formula	case	method	remark	oxygen-17 quadrupolar coupling C_Q [MHz]	electric field gradient asymmetry parameter
gallium zinc oxide (amorphous, 1 Ga per 2 Zn)	O atom (bonded to 4 Zn; 3.93 Å from the defect) at an O vacancy (charge 0; the missing O was bonded to 4 Zn; nearest metals Zn at 1.7 Å, Zn at 1.8 Å, Zn at 2.0 Å, Zn at 3.1 Å and Zn at 3.3 Å)	r2SCAN	such values missed their lab check; a learned potential made the glass	5.67	0.32
gallium zinc oxide (amorphous, 5 Ga per 1 Zn)	O atom (neighbours Ga at 1.87 Å (which has 5 O), Ga at 1.90 Å (3 O), Ga at 1.91 Å (3 O); 2.25 Å from the defect) at an O vacancy with one H 2.8 Å away (charge -1; as H on metal; the missing O was bonded to 3 Ga; the metals nearest to the vacant site are Ga at 1.5 Å, Ga at 1.6 Å, Ga at 2.3 Å, Ga at 2.9 Å and Ga at 3.1 Å)	LAK on r2SCAN geometries	such values missed their lab check; a learned potential made the glass; metals trap two of the electrons	3.62	0.12
gallium zinc oxide (amorphous, 1 Ga per 1 Zn)	O atom (neighbours Ga at 1.80 Å (which has 4 O), Zn at 1.93 Å (4 O), Zn at 1.93 Å (4 O); 3.3 Å from the defect) at an O vacancy holding one H (charge -1; as H on metal; the missing O was bonded to 2 Ga and 1 Zn; nearest metals Ga at 1.9 Å, Zn at 2.1 Å, Ga at 2.6 Å, Zn at 3.0 Å and Zn at 3.1 Å)	r2SCAN	such values missed their lab check; a learned potential made the glass; metals trap two of the electrons	-5.15	0.67
amorphous In-Ga-Zn oxide (In:Ga:Zn = 3:2:1)	O atom (bonded to 2 In and 1 Ga at 1.88 to 2.26 Å), defect-free, quenched sample 5	r2SCAN	such values missed their lab check; a learned potential made the glass	4.59	0.83